{"formula": "In-substituted anatase TiO₂ with 2 In on the Ti sublattice and 1 vacancy on the O sublattice per 8 f.u.", "case": "lowest arrangement found, stress-free, space group P1, the ideal anatase cell's axes a ≤ b, single domain at 0 K and fixed strain", "xc": "r²SCAN+rVV10 with PBEsol's Born charges and ε∞", "remark": "this method missed its lab check; the anatase cell is probably only metastable; the anatase cell is partly reconstructed", "relative permittivity εr in the b direction from the D–E chord between ±1 MV/cm": 31.0, "change in b-axis polarization from 0 to 1 MV/cm, for the stiffer sign of the field [μC cm⁻²]": 2.60, "energy storage density at 1 MV/cm along b, in the stiffer direction [J/cm³]": 1.28, "induced polarization ΔP at E = 1 MV/cm in the more polarizable sense of b [μC cm⁻²]": 2.72, "stored energy density U under an electric field of 1 MV/cm in the more polarizable sense along b [J/cm³]": 1.37}
{"formula": "perovskite BaZrO3", "case": "(111) film at 0% biaxial strain, space group C2/m, pseudocubic axes a ≤ b ≤ c, single domain at 0 K and fixed strain", "xc": "r²SCAN+rVV10 with PBEsol's Born charges and ε∞", "remark": "not checked against measurements; its symmetry isn't settled", "relative permittivity normal to the film between −1 and +1 MV/cm": 48.6, "out-of-plane polarization change ΔP⊥ under an applied field of 1 MV/cm [μC cm⁻²]": 4.21, "stored energy density at an out-of-plane field of 1 MV/cm [J/cm³]": 2.10}
{"formula": "superlattice of alternating (001) layers of perovskite SrTiO₃ and LaAlO₃", "case": "3 and 1 cation planes in turn, stress-free, space group P4bm, pseudocubic axes a ≤ b, single domain at 0 K and fixed strain", "xc": "DFT-PBEsol", "remark": "the same calculation in r2SCAN+rVV10 missed its lab check; omits the quantum motion that keeps real SrTiO3 non-polar", "out-of-plane dielectric constant between fields of ±1 MV/cm": 41.5, "polarization induced by 1 MV/cm (normal to the layers, in the stiffer sense) [μC/cm²]": 3.47, "energy density stored at 1 MV/cm (normal to the layers, in the stiffer sense) [J/cm³]": 1.71, "polarization induced by 1 MV/cm (normal to the layers, in the softer sense) [μC/cm²]": 3.69, "energy density stored at 1 MV/cm (normal to the layers, in the softer sense) [J/cm³]": 1.86}
{"formula": "TiO₂ in its anatase form", "case": "(112) film at -3% biaxial strain, space group C2/c, the ideal anatase cell's axes a ≤ b, single domain at 0 K and fixed strain", "xc": "r²SCAN+rVV10 with PBEsol's Born charges and ε∞", "remark": "this method missed its lab check", "relative permittivity normal to the film between −1 and +1 MV/cm": 57.0, "out-of-plane polarization change ΔP⊥ under an applied field of 1 MV/cm [μC cm⁻²]": 4.96, "stored energy density at an out-of-plane field of 1 MV/cm [J/cm³]": 2.47}
{"formula": "anatase TiO2 with 1 Be for Ti and 1 O vacancy in 16 formula units", "case": "lowest arrangement found, stress-free, space group P1, the ideal anatase cell's axes a ≤ b, single domain at 0 K and fixed strain", "xc": "DFT-PBEsol", "remark": "the same calculation in r2SCAN+rVV10 missed its lab check; the cell is polar, so this may be a frozen ferroelectric's response", "relative permittivity εr in the b direction from the D–E chord between ±1 MV/cm": 51.9, "change in b-axis polarization from 0 to 1 MV/cm, for the stiffer sign of the field [μC cm⁻²]": 4.41, "energy storage density at 1 MV/cm along b, in the stiffer direction [J/cm³]": 2.17, "induced polarization ΔP at E = 1 MV/cm in the more polarizable sense of b [μC cm⁻²]": 4.61, "stored energy density U under an electric field of 1 MV/cm in the more polarizable sense along b [J/cm³]": 2.30}
{"formula": "perovskite-phase SrTiO₃", "case": "(110) film at 0% biaxial strain, space group Cm, pseudocubic axes a ≤ b, single domain at 0 K and fixed strain", "xc": "DFT (LDA)", "remark": "the same calculation in r2SCAN+rVV10 missed its lab check; functionals disagree on how polar it is; the cell is polar, so this may be a frozen ferroelectric's response; its symmetry isn't settled; omits the quantum motion that keeps real SrTiO3 non-polar", "relative permittivity normal to the film between −1 and +1 MV/cm": 237, "field-induced polarization perpendicular to the film at 1 MV/cm, for the stiffer field polarity [μC cm⁻²]": 20.65, "out-of-plane Wst at 1 MV/cm (stiffer field polarity) [J/cm³]": 7.74}
{"formula": "rutile polymorph of TiO₂", "case": "(001) film clamped to the lattice of RhO2, space group P42/mnm, the ideal rutile cell's axes a ≤ b, single domain at 0 K and fixed strain", "xc": "DFT-PBEsol", "remark": "the same calculation in r2SCAN+rVV10 missed its lab check; undoped rutile TiO2 comes out much too soft", "relative permittivity normal to the film between −1 and +1 MV/cm": 295, "out-of-plane polarization change ΔP⊥ under an applied field of 1 MV/cm [μC cm⁻²]": 26.02, "stored energy density at an out-of-plane field of 1 MV/cm [J/cm³]": 11.39}
{"formula": "anatase-phase TiO₂ with 4 In substituted for Ti and 2 O atoms removed in a cell of 8 formula units", "case": "lowest arrangement found, stress-free, space group C2/m, the ideal anatase cell's axes a ≤ b, single domain at 0 K and fixed strain", "xc": "DFT (LDA)", "remark": "the same calculation in r2SCAN+rVV10 missed its lab check; the anatase cell is partly reconstructed", "c-axis relative permittivity between −1 and +1 MV/cm": 15.3, "induced dipole moment per unit volume along c in a 1 MV/cm field [μC cm⁻²]": 1.27, "energy stored per unit volume in a 1 MV/cm field parallel to c [J/cm³]": 0.63}
{"formula": "(La, Al) co-substituted perovskite SrTiO₃ (1 La on Sr sites and 1 Al on Ti sites per 4 formula units)", "case": "lowest arrangement found, (001) film clamped to the lattice of SrMoO3, space group P1, pseudocubic axes a ≤ b, single domain at 0 K and fixed strain", "xc": "DFT-PBEsol", "remark": "the same calculation in r2SCAN+rVV10 missed its lab check; for one orientation of the dopants; the cell is polar, so this may be a frozen ferroelectric's response; omits the quantum motion that keeps real SrTiO3 non-polar", "relative permittivity normal to the film between −1 and +1 MV/cm": 52.4, "field-induced polarization perpendicular to the film at 1 MV/cm, for the stiffer field polarity [μC cm⁻²]": 4.47, "out-of-plane Wst at 1 MV/cm (stiffer field polarity) [J/cm³]": 2.21}
{"formula": "Al-substituted rutile TiO₂ (16-f.u. supercell, 2 Al_Ti, 1 oxygen vacancy)", "case": "lowest arrangement found, (100) film clamped to the lattice of RuO2, space group P1, the ideal rutile cell's axes, single domain at 0 K and fixed strain", "xc": "DFT (LDA)", "remark": "the same calculation in r2SCAN+rVV10 missed its lab check; the rutile cell can't hold a distortion that may lower it; the cell is polar, so this may be a frozen ferroelectric's response; undoped rutile TiO2 comes out much too soft", "relative permittivity normal to the film between −1 and +1 MV/cm": 69.3, "field-induced polarization perpendicular to the film at 1 MV/cm, for the stiffer field polarity [μC cm⁻²]": 5.90, "out-of-plane Wst at 1 MV/cm (stiffer field polarity) [J/cm³]": 2.89}
{"formula": "perovskite (SrTiO₃)_8 containing 2 substitutional Ca at Sr positions", "case": "one quasi-random cell, stress-free, space group Pmm2, pseudocubic axes a ≤ b ≤ c, single domain at 0 K and fixed strain", "xc": "DFT (LDA)", "remark": "the same calculation in r2SCAN+rVV10 missed its lab check; the perovskite cell's tilts and polarity may come from its cation order; the cell is polar, so this may be a frozen ferroelectric's response; omits the quantum motion that keeps real SrTiO3 non-polar", "dielectric constant along a between fields of ±1 MV/cm": 188, "induced polarization along the a axis at E = 1 MV/cm [μC cm⁻²]": 16.54, "capacitive energy density at an a-axis electric field of 1 MV/cm [J/cm³]": 6.64}
{"formula": "anatase-type TiO₂ with Ti-site co-doping by 1 Ga and 1 Ta per 16 formula units", "case": "lowest arrangement found, stress-free, space group Pmm2, the ideal anatase cell's axes a ≤ b, single domain at 0 K and fixed strain", "xc": "r²SCAN+rVV10 with PBEsol's Born charges and ε∞", "remark": "this method missed its lab check", "dielectric constant along a between fields of ±1 MV/cm": 52.7, "induced polarization along the a axis at E = 1 MV/cm [μC cm⁻²]": 4.58, "capacitive energy density at an a-axis electric field of 1 MV/cm [J/cm³]": 2.28}
{"formula": "Bi-substituted anatase TiO₂ with 2 Bi on the Ti sublattice and 1 vacancy on the O sublattice per 8 f.u.", "case": "lowest arrangement found, stress-free, space group P-1, the ideal anatase cell's axes a ≤ b, single domain at 0 K and fixed strain", "xc": "r²SCAN+rVV10 with PBEsol's Born charges and ε∞", "remark": "this method missed its lab check; the anatase cell is probably only metastable", "relative permittivity εr in the b direction from the D–E chord between ±1 MV/cm": 34.5, "field-induced polarization along b at 1 MV/cm [μC cm⁻²]": 2.97, "stored energy density at 1 MV/cm along the b axis [J/cm³]": 1.49}
{"formula": "Al-substituted rutile TiO₂ (16-f.u. supercell, 2 Al_Ti, 1 oxygen vacancy)", "case": "lowest arrangement found, (100) film at +2% biaxial strain, space group P1, the ideal rutile cell's axes, single domain at 0 K and fixed strain", "xc": "r²SCAN+rVV10 with PBEsol's Born charges and ε∞", "remark": "this method missed its lab check; the rutile cell can't hold a distortion that may lower it; the cell is polar, so this may be a frozen ferroelectric's response; undoped rutile TiO2 comes out much too soft", "relative permittivity normal to the film between −1 and +1 MV/cm": 81.1, "field-induced polarization perpendicular to the film at 1 MV/cm, for the stiffer field polarity [μC cm⁻²]": 6.96, "out-of-plane Wst at 1 MV/cm (stiffer field polarity) [J/cm³]": 3.45}
{"formula": "Sc-substituted rutile TiO₂ (8-f.u. supercell, 2 Sc_Ti, 1 oxygen vacancy)", "case": "lowest arrangement found, (110) film at +2% biaxial strain, space group Imm2, the ideal rutile cell's axes a ≤ b, single domain at 0 K and fixed strain", "xc": "r²SCAN+rVV10 with PBEsol's Born charges and ε∞", "remark": "this method missed its lab check; functionals disagree on whether it's polar; for one orientation of the dopants; undoped rutile TiO2 comes out much too soft", "relative permittivity normal to the film between −1 and +1 MV/cm": 22.8, "field-induced polarization perpendicular to the film at 1 MV/cm, for the stiffer field polarity [μC cm⁻²]": 1.84, "out-of-plane Wst at 1 MV/cm (stiffer field polarity) [J/cm³]": 0.91}
{"formula": "perovskite KNbO3", "case": "stress-free, space group R3m, pseudocubic axes a ≤ b ≤ c, single domain at 0 K and fixed strain", "xc": "DFT (LDA)", "remark": "the same calculation in r2SCAN+rVV10 missed its lab check; seems to include a switch that may be irreversible; the cell is polar, so this may be a frozen ferroelectric's response; one mode may be slightly unstable", "relative permittivity εr in the b direction from the D–E chord between ±1 MV/cm": 265, "change in b-axis polarization from 0 to 1 MV/cm, for the stiffer sign of the field [μC cm⁻²]": 5.24, "energy storage density at 1 MV/cm along b, in the stiffer direction [J/cm³]": 2.37, "induced polarization ΔP at E = 1 MV/cm in the more polarizable sense of b [μC cm⁻²]": 41.55, "stored energy density U under an electric field of 1 MV/cm in the more polarizable sense along b [J/cm³]": 1.02}